transition-state theory on RPBE//r2SCAN+rVV10 run on α-cristobalite SiO2(101) with 4.9 single silanols per nm², reaction O-TiBr3* + H2O → O-TiBr2(OH)* + HBr (co-reactant's ligand exchange; following O-H* + TiBr4 → O-TiBr3* + HBr; the grafted Ti is bonded to one O of the surface), 1.63 nm² cell (remark: r2SCAN+rVV10 missed its lab check on barriers) finished: log10 of the rate constant of crossing the barrier in s⁻¹ (from the adsorbed state, 300 °C) = 6.4
transition-state theory on HSE06-D3(BJ)//r2SCAN+rVV10 with a ωB97M-V cluster correction run on β-Si3N4(0001) with a mixed termination of 6.0 OH nm⁻² and 6.0 NH nm⁻², etch step (*N)2(*NH)SiF + HF(g) → (*N)2SiF2···*NH2 (HF adding across the Si-N back bond (to *NH)), 1.50 nm² cell (remark: r2SCAN+rVV10 missed its lab check on barriers; the surface is metastable, as it has a lower form) finished: log10 of the rate constant of crossing the barrier in s⁻¹ (from the adsorbed state, 25 °C) = -11.5, log10 of the rate constant of crossing the barrier in s⁻¹ (from the adsorbed state, 250 °C) = -1.3, log10 of the rate constant of crossing the barrier in s⁻¹ (from the adsorbed state, 600 °C) = 4.1